First-principles data

GGA-PBE gives monoclinic gold indium antimonide (Au2InSb) (P2_1/m, No. 11) a computed bandgap of 0.00 eV.